Calculations on an O vacancy defect (Vac_{O}) in cuprite (Cu2O) (charge 0) with DFT-r2SCAN (remark: such values missed their lab check, which had only other elements) yield an initial-state Cu 2p binding-energy shift from the perfect crystal (mean over 4 atoms 1.5 Å from the defect's centre) of -0.08 eV and an initial-state Cu 2p binding-energy shift from the perfect crystal (mean over 8 atoms 3.5 Å from the defect's centre) of 0.08 eV.